bare alpha-Al₂O₃ (0001), surface Al atom (bonded to 3 O, and to C of the adsorbate; 0.7 Å above the adsorbate-free surface's top heavy atom) beside reacted SiHMe3 (split into C2H7Si (on Al and O) and CH3 (on Al)), at a coverage of 0.73/nm²
functional: r²SCAN ΔSCF on r²SCAN+rVV10 geometries
remark: its lab check passed, but had no case like this; other products may be lower
Al 2p3/2 chemical shift referenced to the substrate's own Al 2p3/2 line: -0.70 eV
initial-state contribution to the Al 2p3/2 core-level shift relative to the substrate peak: -0.95 eV
final-state term of ΔEB(Al 2p3/2) relative to the substrate peak: 0.25 eV